First-principles data

CuCoLaSi$_{2}$ in I$\bar{4}$m2, Ni$_{\mathrm{Co}}$ defect, 1-in-5 replacement; PBEsol; density of states within about 0.4 eV of the Fermi energy 0.669 states/eV per atom; DOS spin polarization near E$_{F}$ -18.15 %; net magnetic moment of the simulation cell (spin only) 2.769 μB; largest single-site spin moment (m$_{max}$) 0.589 μB
IrLaGe$_{3}$ in I4mm; r2SCAN; density of states within about 0.4 eV of the Fermi energy 0.289 states/eV per atom
W$_{3}$NbS$_{8}$ in Pmm2, As$_{\mathrm{S}}$ defect (site 3 of 4), 1-in-16 replacement; SCAN (remark: doubtful); density of states within about 0.4 eV of the Fermi energy 0.332 states/eV per atom
TaNbCN in P3m1; PBE; density of states within about 0.4 eV of the Fermi energy 0.401 states/eV per atom
TiSnSe4 in P-3m1, under +1% of biaxial strain in the (0001) plane; PBE+D3(BJ); density of states within about 0.4 eV of the Fermi energy 0.285 states/eV per atom
Si$_{5}$C$_{3}$Ge$_{2}$ in Cm; AM05; density of states within about 0.4 eV of the Fermi energy 0.135 states/eV per atom
HfZrN2 in P-3m1, Ti substituting for Hf, 1 in 8; PBEsol; density of states within about 0.4 eV of the Fermi energy 0.268 states/eV per atom
NiCo2S4 in I41/amd, Cu substituting for Ni, 1 in 4; PBEsol; density of states within about 0.4 eV of the Fermi energy 0.507 states/eV per atom
WNbSSe$_{3}$ in P3m1, neutral Se$_{\mathrm{S}}$ defect, calculated in a cell of 24 atoms; PBE+D3(BJ); density of states within about 0.4 eV of the Fermi energy 0.392 states/eV per atom
Ti$_{3}$TaSi$_{3}$Ge in Pmm2; r2SCAN; density of states within about 0.4 eV of the Fermi energy 0.523 states/eV per atom
Nb$_{2}$TiHfN$_{4}$ in Pmm2; PBE; density of states within about 0.4 eV of the Fermi energy 0.400 states/eV per atom
TaN in P6$_{3}$/mmc, C$_{\mathrm{N}}$ defect, 1-in-18 replacement; r2SCAN; density of states within about 0.4 eV of the Fermi energy 0.187 states/eV per atom